Calculated properties

According to DFT-r2SCAN, ordered LaPd₂Ge₁.₅Si₀.₅ in P-4m2 has a plasma frequency of 4.58 eV, a rms Fermi velocity of 5.37 ×10⁵ m/s, a resistivity times mean free path of 13.1 ×10⁻¹⁶ Ω m², a lowest plasma frequency of 3.06 eV, a highest plasma frequency of 5.18 eV and a resistivity times mean free path along best axis of 10.5 ×10⁻¹⁶ Ω m².

At the DFT-r2SCAN level, Ag₅AuSe₃ in P-1 shows a plasma frequency of 0.47 eV, a rms Fermi velocity of 2.64 ×10⁵ m/s, a resistivity times mean free path of 637 ×10⁻¹⁶ Ω m², a lowest plasma frequency of 0.27 eV, a highest plasma frequency of 0.58 eV and a resistivity times mean free path along best axis of 438 ×10⁻¹⁶ Ω m².

At the DFT-r2SCAN level, LaIrGe in I4₁md shows a plasma frequency of 2.34 eV, a rms Fermi velocity of 3.65 ×10⁵ m/s, a resistivity times mean free path of 34.5 ×10⁻¹⁶ Ω m², a lowest plasma frequency of 2.34 eV, a highest plasma frequency of 2.35 eV and a resistivity times mean free path along best axis of 31.1 ×10⁻¹⁶ Ω m².

At the DFT-r2SCAN level, ZrIr₃Al₂ in P4/mmm shows a plasma frequency of 5.86 eV, a rms Fermi velocity of 8.61 ×10⁵ m/s, a resistivity times mean free path of 13.3 ×10⁻¹⁶ Ω m², a lowest plasma frequency of 5.84 eV, a highest plasma frequency of 5.90 eV and a resistivity times mean free path along best axis of 12.9 ×10⁻¹⁶ Ω m².

At the DFT-r2SCAN level, Ca6ScS8 in Fm-3m shows a plasma frequency of 1.43 eV, a rms Fermi velocity of 1.89 ×10⁵ m/s and a resistivity times mean free path of 47.8 ×10⁻¹⁶ Ω m².

At the DFT-r2SCAN level, AgCuSe₂ in C2/m shows a plasma frequency of 2.85 eV, a rms Fermi velocity of 5.29 ×10⁵ m/s, a resistivity times mean free path of 34.7 ×10⁻¹⁶ Ω m², a lowest plasma frequency of 1.48 eV, a highest plasma frequency of 3.40 eV and a resistivity times mean free path along best axis of 25.7 ×10⁻¹⁶ Ω m².

At the r²SCAN+U level, CsPu₂F₈ in C2/m shows a plasma frequency of 0.18 eV, a rms Fermi velocity of 0.18 ×10⁵ m/s, a resistivity times mean free path of 327 ×10⁻¹⁶ Ω m², a lowest plasma frequency of 0.04 eV, a highest plasma frequency of 0.30 eV and a resistivity times mean free path along best axis of 133 ×10⁻¹⁶ Ω m².

According to DFT-r2SCAN, BaPtAg₂In₄ in R-3m has a plasma frequency of 5.01 eV, a rms Fermi velocity of 7.90 ×10⁵ m/s, a resistivity times mean free path of 16.5 ×10⁻¹⁶ Ω m², a lowest plasma frequency of 1.99 eV, a highest plasma frequency of 5.98 eV and a resistivity times mean free path along best axis of 12.0 ×10⁻¹⁶ Ω m².